First-principles data

Within rev-vdW-DF2, trigonal InAl<sub>3</sub>N<sub>3</sub>Sb (No. 156) is found to have a calculated band gap of 0.0 eV.